Relaxed structures from a DFT study of Be on In's site next to O on P's site in InP (F-43m)

They can include metastable forms and reference structures, such as a clean host or a free molecule. Learned potentials proposed many of the starting structures, and made any amorphous part.

A periodic cell (BeIn127OP127, charge +2), relaxed in r2SCAN:
256
Lattice="-11.8135 11.8135 11.8135 11.8135 -11.8135 11.8135 11.8135 11.8135 -11.8135" pbc="T T T"
P 10.391 10.307 -7.383
In 8.861 8.821 -5.884
In 8.87 14.748 -5.858
P 4.425 7.369 -4.426
P 10.355 7.375 -4.429
P 7.385 10.331 -4.438
P 4.416 13.304 -4.418
P 10.337 13.283 -4.401
In 2.953 5.88 -2.954
In 8.864 5.901 -2.955
In 14.755 5.919 -2.971
In 5.903 8.847 -2.953
In 11.817 8.865 -2.952
In 2.946 11.81 -2.944
In 8.846 11.798 -2.933
In 5.906 14.77 -2.942
In 2.956 17.734 -2.945
P 4.442 4.421 -1.477
P 10.346 4.434 -1.481
P 16.229 4.435 -1.484
P 1.483 7.374 -1.482
P 7.39 7.382 -1.482
P 13.292 7.388 -1.479
P 4.436 10.336 -1.482
P 10.337 10.331 -1.475
P 1.478 13.294 -1.474
P 7.381 13.29 -1.473
P 4.432 16.25 -1.476
P 1.492 19.219 -1.462
P 1.475 1.361 -1.342
In 20.357 3.248 -0.334
In 11.811 0.001 0.001
In 17.652 0.006 0.006
In 3.016 2.888 -0.025
In 8.875 2.952 -0.005
In 14.733 2.968 -0.014
In -0.007 5.946 0.012
In 5.923 5.897 -0.007
In 11.811 5.915 -0.003
In 17.674 5.946 -0.014
In 2.956 8.863 -0.009
In 8.86 8.855 0.003
In 5.905 11.812 0.004
In 11.809 11.808 0.005
In 2.957 14.771 -0.001
In 8.86 14.764 0.006
P 1.476 -1.342 1.361
P 1.53 4.444 1.421
P 4.498 1.482 1.481
P 10.344 1.48 1.48
P 16.195 1.474 1.474
P 7.405 4.435 1.472
P 13.282 4.439 1.48
P 19.167 4.445 1.507
P 4.451 7.394 1.456
P 10.343 7.389 1.478
P 1.478 10.339 1.462
P 7.388 10.339 1.474
P 4.432 13.294 1.473
P 10.336 13.286 1.478
P 1.479 16.249 1.47
In 0.049 20.73 2.818
In 3.016 -0.024 2.888
In 17.652 2.94 2.94
In 2.948 11.82 2.937
In 0.001 14.771 2.94
In 5.907 14.772 2.949
In 2.954 17.732 2.941
In 8.875 -0.005 2.952
In 14.733 -0.014 2.968
In 5.951 2.963 2.962
In 11.809 2.961 2.961
In 3.004 5.941 2.952
In 8.874 5.909 2.953
In 14.75 5.913 2.962
In 0.011 8.881 2.954
In 5.918 8.866 2.951
In 11.817 8.863 2.956
In 8.861 11.813 2.955
In -2.949 17.714 2.953
In 20.357 -0.334 3.248
In 0.346 3.264 3.264
P 4.442 -1.477 4.421
P 10.346 -1.481 4.433
P 16.229 -1.484 4.435
P 1.531 1.422 4.444
P 7.405 1.472 4.435
P 13.282 1.481 4.439
P 19.167 1.507 4.444
P -1.51 4.444 4.444
P 4.44 4.425 4.425
P 10.343 4.443 4.443
P 16.236 4.434 4.434
P -4.431 7.382 4.429
P 1.476 7.376 4.416
P 7.383 7.376 4.422
P 13.289 7.394 4.444
P -1.474 10.341 4.424
P 4.413 10.33 4.408
P 10.337 10.335 4.432
P -4.428 13.289 4.432
P 1.473 13.291 4.416
P 7.382 13.292 4.428
P -1.473 16.244 4.423
P 4.427 16.251 4.421
P 1.463 19.243 4.373
In 2.953 -2.954 5.879
In 8.864 -2.954 5.9
In 14.755 -2.971 5.919
In -0.007 0.013 5.946
In 5.923 -0.006 5.896
In 11.811 -0.003 5.915
In 17.674 -0.014 5.945
In 3.004 2.952 5.94
In 8.874 2.953 5.909
In 14.75 2.962 5.913
In -5.909 5.908 5.908
In 0.012 5.941 5.94
In 5.914 5.907 5.907
In 11.81 5.926 5.926
In -2.949 8.869 5.898
In 2.95 8.861 5.899
In 8.86 8.85 5.893
In -5.903 11.813 5.911
In 0.002 11.82 5.899
In 5.882 11.815 5.87
In 11.823 11.798 5.908
In -2.948 14.767 5.901
In 2.939 14.779 5.885
In -5.911 17.709 5.911
In 0.009 17.744 5.864
P 7.331 10.31 7.338
P 4.425 -4.425 7.369
P 10.355 -4.429 7.374
P 1.483 -1.482 7.373
P 7.39 -1.482 7.381
P 13.292 -1.479 7.387
P 4.451 1.456 7.394
P 10.343 1.478 7.389
P -4.431 4.429 7.381
P 1.476 4.417 7.376
P 7.383 4.423 7.376
P 13.289 4.444 7.394
P -7.376 7.384 7.384
P -1.487 7.39 7.39
P 4.413 7.37 7.37
P 10.332 7.41 7.409
P -4.419 10.337 7.378
P 1.471 10.332 7.373
P -7.377 13.288 7.392
P -1.471 13.293 7.375
P 4.403 13.28 7.358
P 10.337 13.281 7.379
P -4.422 16.244 7.378
P 7.381 16.24 7.379
P 1.471 16.263 7.359
In 8.861 -5.884 8.821
In 5.903 -2.953 8.847
In 8.86 5.893 8.85
In 5.879 8.846 8.845
In 8.813 11.789 8.76
In -0.001 14.78 8.84
In 5.851 14.78 8.809
In 11.817 -2.952 8.865
In 2.956 -0.009 8.863
In 8.86 0.004 8.855
In 0.012 2.954 8.881
In 5.918 2.952 8.866
In 11.817 2.956 8.863
In -2.949 5.898 8.868
In 2.95 5.899 8.861
In -5.884 8.853 8.852
In 0.004 8.864 8.864
In 11.822 8.885 8.885
In -8.835 11.821 8.891
In -2.94 11.813 8.852
In 2.936 11.813 8.853
In -5.891 14.763 8.855
P 10.391 -7.382 10.307
P 7.385 -4.438 10.331
P 4.436 -1.482 10.336
P 10.337 -1.474 10.33
P 1.478 1.462 10.338
P 7.388 1.474 10.339
P -1.474 4.424 10.341
P 4.413 4.408 10.33
P 10.337 4.432 10.335
P 7.331 7.338 10.31
P -4.419 7.378 10.336
P 1.471 7.374 10.332
P -7.344 10.331 10.331
P -1.472 10.336 10.336
P 4.413 10.328 10.328
P 10.196 10.323 10.322
P 7.332 13.244 10.29
P -4.409 13.293 10.328
P 1.465 13.293 10.325
O 10.89 11.344 11.345
Be -11.319 11.677 11.677
In 2.946 -2.944 11.81
In 8.846 -2.932 11.798
In 5.905 0.004 11.812
In 11.809 0.006 11.808
In 2.948 2.938 11.819
In 8.861 2.956 11.812
In -5.903 5.911 11.813
In 0.002 5.9 11.82
In 5.882 5.87 11.814
In 11.823 5.908 11.798
In 8.813 8.76 11.788
In -8.834 8.892 11.821
In -2.94 8.852 11.813
In 2.936 8.853 11.812
In -5.865 11.802 11.802
P 7.332 10.29 13.244
P 4.416 -4.418 13.304
P 10.337 -4.401 13.283
P 1.478 -1.474 13.294
P 7.381 -1.473 13.29
P 4.432 1.474 13.294
P 10.336 1.478 13.286
P -4.428 4.432 13.289
P 1.473 4.417 13.291
P 7.382 4.428 13.292
P -7.377 7.392 13.287
P -1.471 7.375 13.292
P 4.403 7.358 13.28
P 10.337 7.379 13.281
P -4.409 10.328 13.292
P 1.465 10.325 13.293
In 8.87 -5.858 14.748
In 5.906 -2.942 14.77
In 2.957 -0.001 14.771
In 8.86 0.006 14.763
In 0.001 2.941 14.771
In 5.907 2.949 14.771
In -2.948 5.901 14.766
In 2.939 5.885 14.779
In -0.001 8.841 14.78
In 5.851 8.81 14.78
In -5.891 8.855 14.763
P 1.479 1.471 16.249
P -1.473 4.423 16.243
P -4.422 7.379 16.243
P 7.381 7.379 16.24
P 4.432 -1.475 16.25
P 4.427 4.421 16.25
P 1.471 7.359 16.262
In 2.956 -2.945 17.734
In 2.954 2.942 17.731
In -2.949 2.953 17.714
In -5.911 5.911 17.709
In 0.009 5.864 17.744
P 1.492 -1.462 19.219
P 1.463 4.373 19.243
In 0.049 2.818 20.73

A periodic cell (BeIn127OP127, charge +2), relaxed in HSE06:
256
Lattice="-11.8042 11.8042 11.8042 11.8042 -11.8042 11.8042 11.8042 11.8042 -11.8042" pbc="T T T"
In 8.867 11.797 -8.867
P 10.343 10.314 -7.401
P 7.396 13.287 -7.396
In 5.904 5.904 -5.904
In 17.696 5.906 -5.908
In 8.862 8.85 -5.916
In 14.745 8.852 -5.915
In 5.917 11.807 -5.917
In 11.79 11.794 -5.905
In 8.845 14.756 -5.889
In 5.904 17.699 -5.904
P 7.376 4.427 -4.426
P 4.431 7.384 -4.431
P 10.331 7.376 -4.435
P 16.223 7.381 -4.435
P 7.388 10.329 -4.441
P 13.275 10.327 -4.434
P 4.437 13.274 -4.438
P 7.372 16.231 -4.42
P 4.423 19.172 -4.424
In 8.866 5.902 -2.956
In 14.752 5.901 -2.957
In 11.805 8.85 -2.957
In 5.909 8.869 -2.96
In 2.958 11.809 -2.958
In 8.857 11.801 -2.955
In 5.906 14.742 -2.952
In 2.962 17.662 -2.962
In 5.952 2.94 -2.933
In 11.812 2.951 -2.949
In 2.938 5.969 -2.938
P 7.408 1.475 -1.47
P 13.283 1.477 -1.473
P 19.18 1.475 -1.467
P 10.333 4.429 -1.477
P 16.23 4.427 -1.479
P 4.445 4.458 -1.506
P 1.474 7.426 -1.474
P 7.392 7.393 -1.491
P 13.278 7.376 -1.481
P 4.436 10.337 -1.48
P 10.333 10.328 -1.481
P 1.479 13.273 -1.48
P 7.384 13.274 -1.478
P 4.433 16.21 -1.473
P 1.482 19.113 -1.483
In 11.811 0.004 0.003
In 17.709 -0.01 0.014
In 14.759 2.949 -0.001
In 8.875 2.965 0.014
In 20.561 2.997 0.023
In 11.809 5.904 0
In 17.672 5.926 -0.003
In 0.008 5.971 -0.008
In 5.945 5.951 0.013
In 2.967 8.887 0.013
In 8.865 8.862 0.002
In 14.741 8.858 -0.008
In 0.002 11.807 -0.002
In 5.912 11.807 0.001
In 2.951 14.741 0.003
In 8.85 14.755 -0.005
In -0.01 17.665 0.01
In 5.894 17.689 0.005
In 2.889 20.593 0.021
Be -0.145 23.098 0.144
In 3.26 3.28 0.345
O -0.493 0.891 0.493
P 1.366 22.127 1.342
P 4.431 1.423 1.506
P 10.332 1.475 1.48
P 16.234 1.475 1.476
P -1.501 1.612 1.5
P 7.371 4.425 1.48
P 13.278 4.422 1.471
P 1.433 4.481 1.523
P -1.483 7.394 1.483
P 4.433 7.392 1.481
P 10.325 7.372 1.475
P 16.211 7.394 1.48
P 1.48 10.34 1.485
P 7.383 10.327 1.477
P 13.267 10.328 1.472
P -1.475 13.276 1.474
P 4.431 13.271 1.478
P 10.324 13.279 1.472
P 1.479 16.21 1.482
P 7.378 16.223 1.479
P -1.48 19.143 1.48
P 4.42 19.169 1.474
In 5.876 -2.951 2.95
In 2.818 -0.049 2.893
In 8.856 -0.003 2.945
In 14.759 -0.003 2.947
In 14.754 5.891 2.942
In 11.796 8.851 2.946
In -2.945 11.801 2.945
In 8.859 11.801 2.948
In 5.896 14.752 2.949
In 0.009 20.631 2.92
In 5.929 2.95 2.991
In -0.023 2.997 3.047
In 11.809 2.95 2.954
In 17.693 2.952 2.959
In -2.964 5.929 2.963
In 8.855 5.906 2.962
In 2.965 5.961 3.003
In 0.001 8.871 2.957
In 5.916 8.865 2.967
In 2.965 11.805 2.969
In 0.001 14.742 2.957
In -2.958 17.684 2.957
In 2.948 17.691 2.955
P 7.365 -4.422 4.42
P 13.295 -4.411 4.411
P 4.372 -1.462 4.38
P 10.327 -1.477 4.421
P 16.245 -1.475 4.416
P 1.467 1.475 4.429
P 7.382 1.458 4.436
P 13.282 1.47 4.42
P 4.425 4.429 4.429
P 10.325 4.419 4.426
P 16.224 4.427 4.432
P -4.438 7.394 4.437
P 7.384 7.383 4.439
P 13.261 7.355 4.413
P -1.478 10.334 4.434
P 4.446 10.334 4.449
P 10.326 10.323 4.435
P -4.417 13.29 4.417
P 1.479 13.275 4.433
P 7.368 13.262 4.422
P -1.475 16.22 4.431
P 4.428 16.223 4.43
P -4.425 19.174 4.425
P 1.474 19.175 4.417
P -1.5 4.477 4.469
P 1.467 7.406 4.452
In 11.791 -5.853 5.859
In 8.837 -2.939 5.888
In 14.764 -2.935 5.895
In 5.862 -0.008 5.878
In 11.802 0.003 5.892
In 2.952 2.947 5.906
In 8.854 2.947 5.908
In 14.755 2.938 5.898
In 0.003 5.926 5.936
In 5.908 5.906 5.912
In 11.799 5.885 5.91
In 14.756 8.8 5.863
In -2.948 8.856 5.907
In 2.964 8.869 5.923
In 8.854 8.854 5.928
In -5.864 11.793 5.864
In 0.008 11.803 5.908
In 5.926 11.796 5.942
In -2.941 14.751 5.909
In 2.952 14.75 5.906
In 8.813 14.754 5.875
In 0.001 17.702 5.897
P 7.375 -7.375 7.379
P 13.31 -7.346 7.359
P 10.322 -4.413 7.371
P 7.355 -1.47 7.358
P 13.284 -1.468 7.368
P -1.476 1.475 7.374
P 4.421 1.472 7.375
P 10.326 1.467 7.373
P 1.479 4.427 7.378
P 7.374 4.419 7.376
P 13.277 4.405 7.371
P -1.48 7.394 7.397
P 4.435 7.381 7.385
P 10.33 7.365 7.384
P -4.432 10.329 7.388
P 1.478 10.333 7.39
P 7.424 10.342 7.432
P 13.228 10.273 7.359
P 10.298 13.227 7.373
P -7.36 13.311 7.36
P -1.47 13.278 7.382
P 4.428 13.276 7.383
P 1.476 16.229 7.375
In 11.459 -8.524 8.544
In -8.529 11.446 8.529
In 8.801 -5.843 8.839
In 5.881 -2.935 8.839
In 11.791 -2.918 8.837
In 2.939 -0.001 8.847
In 8.835 0.001 8.839
In 0.001 2.949 8.85
In -2.928 11.792 8.85
In 5.898 2.946 8.852
In 11.801 2.937 8.853
In -2.942 5.891 8.854
In 2.957 5.901 8.856
In 8.849 5.887 8.856
In -5.863 8.8 8.852
In 11.783 8.788 8.915
In 0.008 8.858 8.867
In 5.915 8.852 8.863
In 2.957 11.804 8.865
In 5.898 14.751 8.852
In 8.911 11.755 8.986
P 7.352 -4.398 10.337
P 4.414 -1.471 10.326
P 10.318 -1.464 10.324
P 1.473 1.477 10.326
P 7.371 1.47 10.325
P -1.471 4.422 10.33
P 4.429 4.425 10.328
P 10.322 4.406 10.325
P -4.413 7.355 10.348
P 1.481 7.376 10.33
P 7.387 7.371 10.33
P -1.472 10.328 10.341
P 4.434 10.327 10.333
P 10.281 -7.323 10.371
P -7.359 10.273 10.38
P 10.462 10.323 10.438
In 8.847 -2.934 11.803
In -0.003 0.004 11.797
In 5.896 -0.002 11.796
In 8.847 2.938 11.803
In 2.949 2.951 11.797
In 0 5.904 11.799
In 5.907 5.898 11.803
In 2.957 8.85 11.803
In 8.884 8.827 11.795
In -2.947 8.851 11.812
In -5.862 11.812 11.789
P 7.335 -7.327 13.304
P 7.37 -1.47 13.282
P 4.422 1.473 13.274
P 1.477 4.429 13.275
P 7.373 4.416 13.279
P -1.475 7.373 13.283
P 4.434 7.376 13.277
P -4.436 10.323 13.282
P 1.481 10.328 13.275
P 7.401 10.314 13.265
In 2.954 -0.012 14.732
In 5.895 2.947 14.745
In -0.014 2.965 14.733
In 2.955 5.902 14.742
In -0.002 8.862 14.743
In 5.916 8.85 14.746
In 5.897 -2.948 14.752
In -2.963 5.906 14.753
P 4.416 -1.475 16.236
P 1.47 1.475 16.2
P -1.48 4.425 16.237
P 4.426 4.427 16.232
In 0.015 0.008 17.666
In 2.933 2.94 17.656

A periodic cell (BeIn127OP127), relaxed in r2SCAN:
256
Lattice="-11.8135 11.8135 11.8135 11.8135 -11.8135 11.8135 11.8135 11.8135 -11.8135" pbc="T T T"
P 10.352 10.406 -7.473
P 13.268 7.441 -7.443
In 8.871 8.906 -5.965
In 5.91 5.914 -5.91
In 11.822 5.942 -5.944
P 10.338 7.418 -4.469
P 7.387 4.438 -4.434
P 13.288 4.454 -4.449
P 4.426 7.374 -4.427
P 7.392 10.34 -4.446
P 4.436 13.293 -4.437
P 10.334 13.287 -4.446
In 11.818 2.97 -2.966
In 8.867 5.93 -2.976
In 14.773 5.909 -2.959
In 5.911 8.858 -2.963
In 11.815 8.871 -2.967
In 2.958 11.812 -2.956
In 8.864 11.816 -2.96
In 17.782 2.95 -2.882
In 5.912 2.959 -2.949
In 2.948 5.887 -2.949
In 5.907 14.767 -2.949
In 2.957 17.73 -2.945
P 7.398 1.484 -1.479
P 13.286 1.484 -1.482
P 4.422 4.418 -1.466
P 10.34 4.448 -1.491
P 16.246 4.429 -1.471
P 1.475 7.374 -1.475
P 7.382 7.383 -1.481
P 13.293 7.391 -1.487
P 4.435 10.333 -1.481
P 10.334 10.335 -1.48
P 1.482 13.293 -1.479
P 7.386 13.287 -1.477
P 4.433 16.246 -1.474
P 1.495 19.212 -1.462
P 19.3 1.5 -1.366
P 1.474 1.351 -1.345
In 5.929 0.001 0.001
In 11.815 0 -0.001
In 17.73 0.012 -0.01
In 2.954 2.916 0.003
In 8.871 2.963 -0.006
In 14.763 2.954 0.003
In 0.01 5.885 0
In 5.902 5.901 -0.003
In 11.816 5.917 -0.006
In 2.954 8.853 -0.004
In 8.856 8.86 -0.001
In 5.907 11.811 0
In 11.812 11.806 0.001
In 2.956 14.771 0.002
P 1.479 -1.35 1.349
P 7.398 -1.48 1.483
P 13.285 -1.482 1.483
P 19.247 -1.42 1.469
P 4.466 1.483 1.48
P 10.341 1.479 1.479
P 16.243 1.478 1.476
P 1.403 4.339 1.476
P 7.395 4.438 1.474
P 13.287 4.438 1.477
P 4.399 7.35 1.478
P 10.34 7.39 1.476
P 1.473 10.336 1.466
P 7.372 10.326 1.481
P 4.433 13.292 1.477
P 10.337 13.285 1.481
P 1.478 16.251 1.475
In -0.291 2.82 2.758
In 0.03 20.768 2.832
In 2.95 0.01 2.913
In 20.715 0.143 2.895
In 2.898 5.848 2.937
In 5.884 8.84 2.948
In -0.008 8.856 2.938
In 2.944 11.816 2.943
In -2.942 17.725 2.946
In 11.817 -2.966 2.969
In 5.912 -2.949 2.96
In 17.749 -2.916 2.954
In 8.872 -0.007 2.962
In 14.762 0.005 2.95
In 5.927 2.956 2.953
In 11.813 2.961 2.958
In 17.696 2.979 2.956
In 8.865 5.912 2.953
In 14.759 5.919 2.957
In 11.813 8.867 2.957
In 8.852 11.81 2.957
In 0.007 14.77 2.953
In 5.908 14.772 2.956
In 2.951 17.735 2.953
P 1.375 1.495 4.3
P 7.386 -4.434 4.44
P 4.419 -1.462 4.413
P 10.339 -1.493 4.448
P 16.24 -1.474 4.427
P 7.394 1.474 4.434
P 13.287 1.479 4.433
P 19.191 1.511 4.422
P -1.497 4.41 4.398
P 4.417 4.416 4.412
P 10.34 4.441 4.439
P 16.228 4.444 4.44
P -4.44 7.402 4.438
P 1.464 7.37 4.411
P 7.374 7.378 4.428
P 13.287 7.395 4.44
P -1.47 10.341 4.422
P 4.413 10.333 4.417
P 10.333 10.338 4.436
P -4.428 13.293 4.432
P 1.492 13.3 4.438
P 7.383 13.293 4.437
P -1.472 16.248 4.426
P 4.431 16.253 4.432
P 13.284 -4.451 4.455
In 2.884 2.938 5.828
In 5.915 -5.913 5.92
In 11.818 -5.943 5.948
In 8.867 -2.979 5.933
In 14.767 -2.96 5.91
In 2.949 -2.948 5.884
In 0.011 0.019 5.872
In 5.901 -0.002 5.898
In 11.814 -0.003 5.912
In 17.724 -0.003 5.896
In -2.959 2.974 5.914
In 8.865 2.953 5.907
In 14.758 2.959 5.913
In -5.91 5.915 5.91
In -0.006 5.882 5.876
In 5.889 5.897 5.895
In 11.809 5.924 5.922
In -2.944 8.867 5.904
In 2.938 8.851 5.89
In 8.849 8.859 5.904
In -5.904 11.816 5.912
In 0.006 11.818 5.901
In 5.879 11.82 5.891
In 11.812 11.809 5.923
In -2.949 14.772 5.905
In 2.975 14.774 5.927
P 4.388 1.481 7.335
P 7.395 -7.396 7.401
P 13.266 -7.441 7.445
P 10.333 -4.472 7.426
P 4.426 -4.425 7.373
P 1.471 -1.467 7.36
P 7.38 -1.479 7.38
P 13.291 -1.482 7.388
P 10.339 1.477 7.387
P -4.436 4.438 7.392
P 1.462 4.412 7.362
P 7.372 4.425 7.373
P 13.288 4.441 7.393
P -7.38 7.39 7.389
P -1.471 7.37 7.366
P 4.408 7.371 7.369
P 10.329 7.405 7.406
P -4.416 10.342 7.381
P 1.48 10.337 7.378
P 7.337 10.325 7.359
P -7.378 13.292 7.393
P -1.469 13.296 7.378
P 4.464 13.305 7.422
P 10.337 13.28 7.405
In 2.952 -0.003 8.845
In 5.877 2.946 8.831
In 2.937 5.891 8.845
In 0.003 8.852 8.85
In 5.872 8.851 8.848
In 8.788 11.82 8.82
In 8.876 -5.976 8.925
In 5.912 -2.963 8.858
In 11.812 -2.962 8.866
In 8.854 0.001 8.858
In -0.006 2.941 8.853
In 11.813 2.956 8.863
In -2.943 5.905 8.861
In 8.849 5.898 8.854
In -5.883 8.856 8.855
In 11.827 8.88 8.881
In -8.839 11.826 8.896
In -2.943 11.819 8.859
In 2.955 11.82 8.858
In 11.836 -8.969 8.968
P 7.392 -4.443 10.341
P 4.432 -1.478 10.327
P 10.332 -1.476 10.334
P 1.472 1.466 10.331
P 7.367 1.483 10.321
P -1.47 4.424 10.337
P 4.408 4.413 10.327
P 10.333 4.434 10.336
P 7.331 7.349 10.318
P -4.415 7.38 10.339
P 1.479 7.379 10.333
P -7.342 10.332 10.331
P -1.47 10.333 10.332
P 4.429 10.344 10.341
P 10.202 10.305 10.306
P 10.342 -7.483 10.432
O 10.889 11.324 11.335
Be -11.328 11.678 11.681
In 5.925 -5.926 11.815
In 2.961 -2.956 11.811
In 8.864 -2.957 11.816
In 5.904 0.002 11.808
In 11.811 0.003 11.806
In 2.941 2.941 11.814
In -2.95 2.951 11.815
In 8.85 2.955 11.807
In -5.901 5.91 11.814
In 0.005 5.902 11.815
In 5.876 5.882 11.815
In 11.816 5.915 11.805
In 8.795 8.797 11.804
In -8.834 8.89 11.823
In -2.942 8.858 11.817
In 2.953 8.861 11.815
In 9.046 -8.999 12.106
P 7.402 -7.403 13.308
P 4.441 -4.438 13.289
P 10.334 -4.444 13.285
P 1.482 -1.479 13.291
P 7.384 -1.473 13.285
P 4.429 1.476 13.291
P 10.337 1.483 13.286
P -4.426 4.431 13.292
P 1.485 4.433 13.296
P 7.379 4.433 13.291
P -7.375 7.389 13.292
P -1.47 7.378 13.295
P 4.446 7.404 13.297
P 10.337 7.394 13.278
In 8.838 -5.893 14.781
In 5.902 -2.943 14.765
In 2.951 0.004 14.772
In 8.861 0.004 14.763
In 0.003 2.952 14.773
In 5.904 2.954 14.772
In -2.949 5.905 14.774
In 2.962 5.916 14.776
P 4.43 -1.47 16.247
P 7.391 7.393 16.231
P 1.474 1.475 16.254
P -1.474 4.426 16.251
P 4.426 4.429 16.254
In 2.955 -2.942 17.731
In -2.94 2.946 17.733
In 2.946 2.952 17.74
P 1.494 -1.462 19.215
